Calculated properties

At the rev-vdW-DF2 level, an adlayer of CHC on Ni(111) (0.85 nm² cell) shows a WF at 1.2 per nm² of 5.10 eV, a mean atoms-in-molecules (Bader) net charge per adsorbate at 1.2 per square nanometre of -0.67 e, a WF at 2.4 per nm² of 4.89 eV, a mean atoms-in-molecules (Bader) net charge per adsorbate at 2.4 per square nanometre of -0.68 e, a WF at 3.5 per nm² of 4.67 eV and a mean atoms-in-molecules (Bader) net charge per adsorbate at 3.5 per square nanometre of -0.68 e.

At the r²SCAN + dilute-defect thermodynamics with r²SCAN vibrations level, Al vacancy in Al2Ti (Cmmm) (site of multiplicity 4 and symmetry m2m, with the a axis shorter than b) (remark: this method missed its lab check on diffusion in compounds; uses lower magnetic states in which it wasn't relaxed) shows a log10 of the equilibrium defect concentration per lattice site at 400 °C in the stoichiometric crystal of -17.6, a log10 of the equilibrium defect concentration per lattice site at 400 °C with 0.2 at.% excess Al of -19.5 and a log10 of the equilibrium defect concentration per lattice site at 400 °C with 0.2 at.% excess Ti of -15.7.

At the DFT (r2SCAN) level, GaN (P63mc) with Zn on 2.78% of the Ga sites (1.2×10²¹ cm⁻³) (periodic array of neutral dopants, at the undoped r2SCAN lattice, no spin-orbit coupling) (remark: not checked against measurements) shows a doping-induced shift of the lowest sublevel of the split valence band edge of -0.307 eV, a spectral weight of the lowest VBM-derived level of 17 %, a dopant-induced energy shift of the second-lowest-lying state split from the valence-band edge of 0.148 eV and a spectral weight carried by the second-lowest component of the split valence band maximum of 81 %.

At the r²SCAN molecular dynamics level, the recoil ejection of Cl from the surface of initially clean Si(100)-p(2×2) (asymmetric dimers) with 13.5 Cl/nm² added (outward normal impulse on an outermost chlorine atom bound to 1 surface silicon atom, recoil energy 5.748 eV, one trajectory in a 1.18 nm² simulation cell at 0 K) shows an upward displacement of the Cl atom at 9.63 fs of 0.52 Å, an upward displacement of the Cl atom at 21.14 fs of 1.05 Å, an upward displacement of the Cl atom at 35.3 fs of 1.57 Å, an upward displacement of the Cl atom at 50.11 fs of 2.00 Å, an upward displacement of the Cl atom at 72.48 fs of 2.50 Å and an upward displacement of the Cl atom at 104.28 fs of 3.04 Å.

At the PBEsol ΔSCF on r²SCAN+rVV10 geometries level, an N atom (in NH2; bonded to 2 H, and to Si of the surface; donating an H bond to N; one of 2 alike) of reacted N2H4 (split into 2 × NH2 (on Si)) on bare Pnma-NiSi(010) (shortest cell edge along b) (at a coverage of 0.89/nm²) (remark: its lab check passed, but had no case like this; the thin slab distorts; the surface is metastable, as it has a lower form; other products may be lower) shows a N 1s binding energy (referenced to the Fermi level, calibrated to one measured line) of 397.77 eV.

According to DFT (r2SCAN), Hᵢ–S_O in monoclinic HfO₂ (P2₁/c) (charge +3, at a 3-fold site of O, C1 symmetry, local vibrational mode: the highest of 2, mainly a stretch of O-H) (remark: the neighbours' giving way would lower it by roughly 2%) has a 1D anharmonic fundamental frequency along this mode of 3316 cm-1, an anharmonic v = 0 → 2 transition wavenumber of 6426 cm-1, an anharmonic v = 0 → 1 transition wavenumber on deuteration (H → D) of 2450 cm-1, an anharmonic isotopic frequency ratio ν_H/νD of 1.353 and a relative anharmonic shift from the harmonic wavenumber of -5.6 %.

At the rev-vdW-DF2 level, an ordered monolayer of the thiol C11H22S (R-SH → RS* + ½ H2, R = undec-10-enyl) on pristine (110) facet of Mo (coverage 4.09 molecules nm⁻², 2 per surface cell) (remark: this kind of calculation missed its lab check; such changes were mostly too negative) shows a work function shift ΔΦ on coating of -1.68 eV.

According to PBE0-D3(BJ)//ωB97X-D3(BJ), the dissociation of an isolated TeO₂Cl molecule into TeOCl and O⁻ upon capture of a free electron (remark: not checked against measurements) has a 0 K thermochemical threshold energy of 0.94 eV.

At the r²SCAN + T-matrix and Boltzmann transport level, Cd_C in cubic diamond (C) (+1 charge state with 3 unpaired e⁻, excluding scattering by free carriers) (remark: this method missed its lab check on dopants that give free carriers; leaves out scattering by the defect's spin or reorientation) shows a defect concentration giving ΔκL/κL,0 = −10% at room temperature of 1.5e+18 cm⁻³ and a defect concentration giving ΔκL/κL,0 = −50% at room temperature of 2e+19 cm⁻³.

According to r²SCAN on PBEsol geometries, amorphous-phase Ni₂Al₃ (rapidly cooled from the liquid state) (remark: a learned potential made the glass) has a g(EF) of 0.31 states/(eV atom) and an energy above the P-3m1 crystal of 0.215 eV/atom.

According to transition-state theory on r²SCAN+rVV10, the reaction [C2H5O]* + Ru(tmm)(CO)3 → [C2H5O]Ru(tmm)(CO)2* + CO (Ru(tmm)(CO)3 = tricarbonyl(trimethylenemethane)ruthenium) at a full inhibitor layer of ethanol (bound by EtOH + OH* → C2H5O* + H2O; 4.1 per nm²) on a-TiO₂ slab with 4.1 surface OH per nm² (at a gas pressure of 10 Pa, in a 1.46 nm² simulation cell) (remark: not checked against measurements; an unconfirmed saddle; one patch of a glass that a learned potential made; the separated products may be too high; with estimated vibrations) has a log10 of the net rate per site in s⁻¹ at 150 °C, ignoring competing reactions of -13.7, a log10 of the net rate per site in s⁻¹ at 250 °C, ignoring competing reactions of -11.2 and a log10 of the net rate per site in s⁻¹ at 350 °C, ignoring competing reactions of -9.6.

At the r²SCAN+rVV10//rev-vdW-DF2 level, the reaction Ni(tmeda)Cl2* + Si* → Ni(tmeda)Cl* + SiCl* on Si-terminated NiSi2(111) (tmeda: tetramethylethylenediamine) (remark: the same calculation in rev-vdW-DF2 missed its lab check; further bonds break past the saddle) shows a barrier height from the separately adsorbed reactants of 0.69 eV.

At the transition-state theory on r²SCAN+rVV10 level, the reaction O-H* + Ru(EtCp)2 → O-Ru(EtCp)* + EtCpH (Ru(EtCp)2 = bis(ethylcyclopentadienyl)ruthenium) at a full inhibitor layer of tris(dimethylamino)(methyl)silane (bound by SiMe(NMe2)3 + H* → SiC5H15N2* + C2H7N; 0.7 per nm²) on methylated a-SiO₂ slab modeling SiOCH, bearing 2.8 Si-CH₃ groups and 1.4 OH groups per nm² (at a gas pressure of 10 Pa, in a 1.45 nm² simulation cell) (remark: not checked against measurements; one patch of a glass that a learned potential made; the slab may have a lower form; with estimated vibrations) shows a log10 of the net rate per site in s⁻¹ at 150 °C, ignoring competing reactions of -25.2, a log10 of the net rate per site in s⁻¹ at 250 °C, ignoring competing reactions of -19.6 and a log10 of the net rate per site in s⁻¹ at 350 °C, ignoring competing reactions of -15.8.

At the CCSD(T)//ωB97X-D3(BJ) level, the gas-phase dissociative electron attachment e⁻ + Bi(NH2)3 → Bi(NH2)2⁻ + NH2 (remark: not checked against measurements) shows a 0 K thermochemical threshold energy of 1.34 eV.

At the r²SCAN with semicore states level, an In atom (bonded to 5 O at 2.07 to 2.20 Å) in a-InGaZnO (In:Ga:Zn = 5:1:3) (melt-quench model no. 3, without defects) (remark: such values missed their lab check, which had only other elements; a learned potential made the glass) shows a ¹¹⁵In quadrupolar coupling constant C_Q of -238 MHz.

According to r²SCAN+rVV10//rev-vdW-DF2, Ti(CH3NCH2)(N(CH3)2)2Cp adsorbed on N/Ti-terminated TiN(100) (remark: the same calculation in rev-vdW-DF2 missed its lab check) has a ΔE_form (ref. Ti(s), CH₄(g), NH₃(g), H₂(g)) of 8.72 eV.

According to DFT (r2SCAN), model 2 of the a-SiO₂/a-InGaZnO₄ interface with a nearby oxygen vacancy (4.4 Å from interface 1 in a-SiO₂, coordinated by 2 Si) (remark: one site in one model; a nearby site is lower; a lower state of another sort isn't counted; not converged with the cell's size; the same calculation in HSE06 missed its lab check) has a spacing of the (q/q−1) and (q+1/q) charge transition levels, U_eff = ε(q/q−1) − ε(q+1/q), at q = +1 of -0.83 eV.

At the PBE0-D3(BJ) level, the gas-phase reaction W(OMe)6 + NH3 → W(NH2)(OMe)5 + MeOH (remark: not checked against measurements; the barrier from the reactants' complex may be much higher) shows a single-step enthalpy barrier at 298 K from separated reactants of 81.8 kJ/mol and an entropy of the transition state relative to the separated reactants at 298 K and 1 bar, single step of -190 J/(mol K).

At the RPBE level, Cl on the Cu sublattice at the Σ5 (310)[001] symmetric tilt GB of θ-phase CuAl₂ (area per solute atom of 0.91 nm²) (remark: not checked against measurements; the solute relaxes over 1 Å off that site) shows an E_seg at the most stable segregation site, relative to a substitutional site in bulk CuAl₂ (negative if bound) of -0.65 eV.

At the ωB97X-D3(BJ) level, gaseous AlH2(NiPr2) (name: (diisopropylamido)dihydridoaluminium) shows an Al–H distance (center to ligand) of 1.585 Å, an Al-N internuclear distance of 1.773 Å, a H–Al–H angle of 122 degrees, a smallest angle between Al–H and Al–N bonds at the same Al atom of 117 degrees and a widest angle at aluminum between Al–H and Al–N bonds of 121 degrees.

At the a mean-field microkinetic model on optB88-vdW//rev-vdW-DF2 (worse than guessing on published processes) level, thermal ALD growth of CoSi on the Co/Si-terminated (100) surface of CoSi from cobalt N,N'-dimethylacetamidinate, Co(Me-amd)2, followed by Si₂H₆ (doses: 10 Pa for 2 s then 100 Pa for 10 s, with 5 s purges, Me-amd: N,N'-dimethylacetamidinate) (remark: this model missed its lab check; growth from the precursor alone may be false; the precursor already loosens a ligand as it lands; the model has no sink for the precursor's carbon, so any that stays limits growth; unlimited, CVD-like growth from an endless supply of gas, off the film's composition, with solid C favoured; the amount may depend on the film's assumed reach) shows a net growth per cycle (GPC) of Co at 200 °C of 4800 atoms/nm² and a net growth per cycle (GPC) of Si at 200 °C of 9700 atoms/nm².

According to rev-vdW-DF2, Ti(CH3)Cp adsorbed on Si-terminated C54-TiSi2(111) (remark: this method missed its lab check) has an E_form (ref. Ti(s), CH₄(g), H₂(g)) of 4.54 eV.

According to r²SCAN + spin-orbit coupling, CrGa₄ (Im-3m) (r2SCAN-relaxed structure) has a mean Fermi velocity vF of 4.76 ×10⁵ m/s.

At the r²SCAN+rVV10 level, layered hexagonal Ga₀.₇₅Sc₀.₂₅N doped with 16.7 cat% In, held flat (σ = 0, single SQS configuration, Ga₂₈Sc₁₂In₈N₄₈) shows a crystal volume per cation-sublattice site of 24.33 Å³ and a c/a ratio of 1.331.

According to r²SCAN with semicore states, an In atom (bonded to 6 O at 2.11 to 2.30 Å) (the lower in coupling of 2 such) in a-InGaZnO (In:Ga:Zn = 10:1:1) (melt-quench model no. 3, without defects) (remark: such values missed their lab check, which had only other elements; a learned potential made the glass) has a ¹¹⁵In quadrupolar coupling constant C_Q of 141 MHz.

According to DFT (r2SCAN), an O atom (bonded to 3 In and 1 Zn; 3.41 Å from the defect) at an O vacancy holding one H (charge -1; as H on metal; the missing O was bonded to 2 In and 2 Zn; nearest metals Zn at 1.8 Å, In at 2.0 Å, In at 2.3 Å, Zn at 2.4 Å and Zn at 3.3 Å) in amorphous InZnO_x (In/Zn = 1/3) (remark: such values missed their lab check; a learned potential made the glass; it may ionize in a larger cell; metals trap two of the electrons, and in HSE06 such forms are almost never as stable as charge +1; the sign means little, as η is near 1) has a C_Q(¹⁷O) of 1.45 MHz and an EFG asymmetry parameter η of 0.97.

According to DFT (r2SCAN), Zn-doped GaN (P63mc, 1.39% of Ga sites substituted, 6.1×10²⁰ cm⁻³) (non-SOC calculation, ordered array of neutral impurities, host at its undoped r2SCAN lattice constants) (remark: the same calculation in HSE06 missed its lab check) has a computed bandgap shift of the undoped host with the same number of holes and a uniform compensating background of 0.015 eV, an absorption-edge upshift ΔE (undoped host + jellium, same hole concentration p) of 0.186 eV, a hole optical effective mass (undoped host, same hole concentration, jellium background) of 1.48 m_0 and an unscreened plasma energy of the undoped host at the same hole concentration with a jellium background of 0.754 eV.

According to PBEsol on HSE06 geometries, V_O–N_O in baddeleyite (O₂Zr) (charge 0, spin 1/2, on the O site with 4 Zr at a mean 2.21 Å and the O site with 3 Zr at a mean 2.09 Å, about C1 symmetry, nucleus: O with 3 Zr at 2.06 to 2.15 Å, 3.61 Å from the atom with the most spin) has an isotropic ¹⁷O hyperfine constant A_iso of -7.44 MHz, an anisotropic ¹⁷O hyperfine coupling constant b (A∥ = a + 2b) of -2.30 MHz, a ¹⁷O CQ of 0.74 MHz and a ∫(ρ↑ − ρ↓) dV over the atom's Voronoi cell of 0.038 electrons.

According to DFT (r2SCAN), V_Al–Ga_Al in sapphire (Al₂O₃) (most stable configuration on the diffusion path) (remark: a rival form or path lies close; not checked against measurements) has a defect relaxation volume in charge state -3 at EF = E_VBM of 9.0 Å³ and a relaxation volume for q = -3, EF at the CBM of -14.8 Å³.

According to DFT (r2SCAN), a Zn atom (bonded to 4 O; 3.35 Å from the defect) at interstitial H (charge -1; as H on metal; nearest metals Zn at 1.7 Å, In at 2.0 Å, In at 2.6 Å, Zn at 3.0 Å and Ga at 3.1 Å) in a-InGaZnO (In:Ga:Zn = 5:1:6) (remark: not checked against measurements; a learned potential made the glass; usually not the lowest form at this charge; without the cell's charged background, about 0.2 eV higher per unit of positive charge; with the core hole its sign may differ) has a Zn 1s binding energy shift in the initial-state approximation, relative to the Zn mean in the pristine film of 0.17 eV and a defect-induced initial-state shift in the Zn 1s binding energy of the same atom of -0.14 eV.

According to r²SCAN ΔSCF on r²SCAN+rVV10 geometries, a surface O atom (bonded to Ir, and to Hf of the adsorbate; 0.8 Å above the adsorbate-free surface's top heavy atom) beside intact adsorbed HfI4 on Ir(111)-(2×2) with 0.25 ML of O in fcc sites (at a coverage of 0.98/nm²) (remark: its lab check passed, but had no case like this; partly dissociated, with a bond stretched by over 18%; at best metastable, as a reacted form is lower; a bond of the surface opens) has an O 1s binding energy (referenced to the Fermi level, calibrated to one measured line) of 529.14 eV.

According to DFT (r2SCAN), an O vacancy near the interface of Al2O3 on Al0.25Ga0.75N(0001) (4.7 Å into the amorphous Al2O3 from interface 2, the N face, (000-1), of Al0.25Ga0.75N against Al2O3, at a site bonded to 3 Al, Fermi level at the VBM of Al0.25Ga0.75N, against O2 molecules) (remark: one site in one model; not checked against measurements) has a formation energy (q = +1) of 4.12 eV and a formation energy (q = 0) of 6.62 eV.